Simulation summary

r²SCAN predicts that YCo3ZnB in P6/mmm, hexagonal has a computed VBM–CBM gap of 0.00 eV.

GGA-PBE predicts that W2O5F in P4/mmm, tetragonal has a net magnetic moment μ of 0.00 Bohr magnetons per atom.

r2SCAN+rVV10 gives PuSeI in Pmmn, orthorhombic a computed VBM–CBM gap of 0.16 eV.

r2SCAN+U predicts that K2Ni2F9 in P1, triclinic has a net magnetic moment μ of 0.08 Bohr magnetons per atom.

r2SCAN+U gives NiMnTeO6 in P4_2nm, tetragonal a V/N of 10.3 Å³ per atom.

GGA-PBE gives Tl3AlF6 in R-3m, rhombohedral a V/N of 18.8 Å³ per atom.

GGA-PBE gives Ag8Te5Se3 in P1, triclinic a computed E_g^dir of 0.41 eV.

r2SCAN+U+rVV10 gives Co2CrBr6 in Pnnm, orthorhombic a maximum on-site magnetic moment of 3.53 Bohr magnetons, a saturation magnetisation μ_0M_s of 0.00 T and a lowest energy among non-FM spin configurations, referenced to FM of -27 meV per magnetic atom.

r²SCAN predicts that ZnZrF6 in R-3 has a V/N of 14.7 Å³ per atom.

r2SCAN+rVV10 gives Li2SnF6 in P-31m, trigonal a rigidity modulus of 45 GPa and an E-modulus of 112 GPa.

r2SCAN+U predicts that Mn2FeO5(OH) in P2_1, monoclinic has a ΔE_f of -1.65 eV per atom.

HSE predicts that KNa2CuO2 in I4mm, tetragonal has a computed VBM–CBM gap of 3.30 eV.

r2SCAN+rVV10 gives Eu2TaO2N2 in I4/mmm, tetragonal a rigidity modulus of 96 GPa and an E-modulus of 243 GPa.

r2SCAN+D3 gives CuSc2S3Cl in R-3m, rhombohedral a ΔE_f of -1.82 eV per atom.

r2SCAN+U gives LaGdCoAlO6 in Pm, monoclinic a ΔE_f of -3.10 eV per atom.

r²SCAN gives CuB6S3 in R-3 a net magnetic moment μ of 0.00 Bohr magnetons per atom.

r²SCAN gives cementite (Fe3C) in Pnma, orthorhombic a mass density of 8.04 g cm⁻³ and a cohesive energy of the solid of 5.19 eV per atom. Measurements on it find a density of 7.694 g/cm³ (cementite).

r2SCAN+rVV10 predicts that Lu2OSe2 in Pnma, orthorhombic has a net magnetic moment μ of 0.00 Bohr magnetons per atom.

r2SCAN+rVV10 predicts that Ba2Cu5O6Br2 in Imm2 has a ΔE_f of -1.36 eV per atom.

r²SCAN gives EuRu2 in Fd-3m, cubic a maximum on-site magnetic moment of 6.73 Bohr magnetons, a saturation magnetisation μ_0M_s of 1.01 T and an abs(P(E_F)) of 18 %.

r²SCAN predicts that RbTiF4 in Cmcm, orthorhombic has a ΔE_f of -3.51 eV per atom.

r²SCAN predicts that Li2Ni5Si3 in R-3m, rhombohedral has a rigidity modulus of 71 GPa and an E-modulus of 187 GPa.

r2SCAN+rVV10 gives K2Mn4GeSe3 in Amm2 a ΔE_f of -0.81 eV per atom.

r2SCAN+U predicts that HgVF4 in C2/m, monoclinic has a ΔE_f of -2.52 eV per atom.

r2SCAN linear response, Monte Carlo predicts that Ni4FeO5 in C2/m, monoclinic has a linear-response Néel temperature T_N of 440 K.

r²SCAN gives TaTc3C in Pm-3m, cubic a ΔE_f of -0.15 eV per atom.

r²SCAN gives K2RuSb2 in Ibam a ΔE_f of -0.31 eV per atom.

PBE+U predicts that CrAsO4 in P2_1/c, monoclinic has a net magnetic moment μ of 0.00 Bohr magnetons per atom.

GGA-PBE gives La2O2Te in P-3m1, trigonal a ΔE_f of -2.90 eV per atom.

r²SCAN predicts that NaZnF3 in Pnma, orthorhombic has a mass density of 4.18 g cm⁻³, a formation energy ΔE_cp relative to the most competing phases of -28 meV/atom and a cohesive energy of the solid of 3.81 eV per atom.

r²SCAN predicts that WCo7P2 in I4/mmm, tetragonal has a lowest energy among non-FM spin configurations, referenced to FM of 15 meV per magnetic atom.

GGA-PBE predicts that LuMoCS in Pmmn, orthorhombic has a mass density of 8.79 g cm⁻³, a formation energy ΔE_cp relative to the most competing phases of 167 meV/atom, a cohesive energy of the solid of 6.17 eV per atom and a density of states at the Fermi energy of 0.28 per eV per atom.